Simulation summary

K$_{2}$NbBrCl$_{6}$ in P1 / r2SCAN+rVV10 / electron effective mass for density of states calculations 7.4 m0 / effective density of states at the conduction band edge at 300 K 5e+20 cm⁻³ / energy separation between the two lowest conduction bands 0.02 eV / effective hole mass 15 m0 / m$_{dh}$* 16 m0 / valence band effective density of states N$_{v}$ at 300 K 1.7e+21 cm⁻³
RbGaO2 in I-42d / r2SCAN meta-GGA / electron effective mass for density of states calculations 0.37 m0 / effective density of states at the conduction band edge at 300 K 5.6e+18 cm⁻³ / energy separation between the two lowest conduction bands 3.19 eV / effective hole mass 5.0 m0 / m$_{dh}$* 9.2 m0 / valence band effective density of states N$_{v}$ at 300 K 7e+20 cm⁻³
CePaV$_{2}$O$_{8}$ in C2 / r2SCAN+U / electron effective mass for density of states calculations 12 m0 / effective density of states at the conduction band edge at 300 K 1.1e+21 cm⁻³ / spacing of the two lowest conduction bands in the spin channel of the CBM 0.04 eV / E$_{CBM}$(opposite spin) − E$_{CBM}$ 0.36 eV / effective hole mass 5.4 m0 / m$_{dh}$* 5.9 m0
Pb$_{2}$InNpCl$_{8}$ in P2/m / r2SCAN+rVV10 / electron effective mass for density of states calculations 2.9 m0 / effective density of states at the conduction band edge at 300 K 1.3e+20 cm⁻³ / spacing of the two lowest conduction bands in the spin channel of the CBM 0.02 eV / E$_{CBM}$(opposite spin) − E$_{CBM}$ 0.05 eV / effective hole mass 14 m0 / m$_{dh}$* 9.6 m0
Mg$_{30}$MnTiO$_{32}$ in P4/mmm / r2SCAN+U / electron effective mass for density of states calculations 0.26 m0 / effective density of states at the conduction band edge at 300 K 3.3e+18 cm⁻³ / spacing of the two lowest conduction bands in the spin channel of the CBM 0.42 eV / E$_{CBM}$(opposite spin) − E$_{CBM}$ 0.04 eV / m$_{dh}$* 18 m0 / valence band effective density of states N$_{v}$ at 300 K 1.9e+21 cm⁻³
Cs$_{2}$SrPaSe$_{4}$ in P2/m / r2SCAN+rVV10 / electron effective mass for density of states calculations 2.8 m0 / effective density of states at the conduction band edge at 300 K 1.2e+20 cm⁻³ / spacing of the two lowest conduction bands in the spin channel of the CBM 0.11 eV / m$_{dh}$* 24 m0 / valence band effective density of states N$_{v}$ at 300 K 2.9e+21 cm⁻³ / spacing between the uppermost valence band and the next one of like spin 1.42 eV
ZnPaF$_{6}$ in Fm$\bar{3}$m / r2SCAN meta-GGA / electron effective mass for density of states calculations 5.2 m0 / effective density of states at the conduction band edge at 300 K 2.9e+20 cm⁻³ / spacing of the two lowest conduction bands in the spin channel of the CBM 0.20 eV / E$_{CBM}$(opposite spin) − E$_{CBM}$ 0.32 eV / m$_{dh}$* 34 m0 / valence band effective density of states N$_{v}$ at 300 K 4.9e+21 cm⁻³
C$_{8}$H$_{14}$ClGaN$_{6}$S$_{2}$ in P$\bar{1}$ / r2SCAN+rVV10 / electron effective mass for density of states calculations 4.4 m0 / effective density of states at the conduction band edge at 300 K 2.3e+20 cm⁻³ / energy separation between the two lowest conduction bands 0.20 eV / effective hole mass 5.6 m0 / m$_{dh}$* 10 m0 / valence band effective density of states N$_{v}$ at 300 K 8.1e+20 cm⁻³
Cs$_{3}$HgCl$_{5}$ in Pnma / r2SCAN+rVV10 / electron effective mass for density of states calculations 0.80 m0 / effective density of states at the conduction band edge at 300 K 1.8e+19 cm⁻³ / energy separation between the two lowest conduction bands 0.14 eV / effective hole mass 14 m0 / m$_{dh}$* 8.3 m0 / valence band effective density of states N$_{v}$ at 300 K 6e+20 cm⁻³
TlReF$_{6}$ in R$\bar{3}$m / r2SCAN meta-GGA / electron effective mass for density of states calculations 4.7 m0 / effective density of states at the conduction band edge at 300 K 2.6e+20 cm⁻³ / spacing of the two lowest conduction bands in the spin channel of the CBM 2.87 eV / E$_{CBM}$(opposite spin) − E$_{CBM}$ 0.85 eV / effective hole mass 8.3 m0 / m$_{dh}$* 12 m0
RaMg$_{2}$Se$_{3}$ in Immm / r2SCAN+rVV10 / electron effective mass for density of states calculations 0.42 m0 / effective density of states at the conduction band edge at 300 K 6.8e+18 cm⁻³ / energy separation between the two lowest conduction bands 0.58 eV / effective hole mass 0.48 m0 / m$_{dh}$* 0.55 m0 / valence band effective density of states N$_{v}$ at 300 K 1e+19 cm⁻³
PmSmY$_{2}$N$_{4}$ in P2/m / r2SCAN meta-GGA / electron effective mass for density of states calculations 0.51 m0 / effective density of states at the conduction band edge at 300 K 9.1e+18 cm⁻³ / energy separation between the two lowest conduction bands 0.00 eV / effective hole mass 0.50 m0 / m$_{dh}$* 1.0 m0 / valence band effective density of states N$_{v}$ at 300 K 2.5e+19 cm⁻³